Computed values

At the r2SCAN level, V2O5 (Fdd2) shows a magnetic moment per atom of 0.0 μB per atom.